First-principles data

r2SCAN on HSE06 geometries run on monoclinic HfO₂, Nb_Hf-Si_Hf, 0 charge state, S = 1/2, symmetry close to C1 finished: net unpaired spin on all hafnium atoms combined = 0.07 electrons, net unpaired spin on all niobium atoms combined = 0.74 electrons, net unpaired spin on all oxygen atoms combined = 0.20 electrons, net unpaired spin on all silicon atoms combined = 0.00 electrons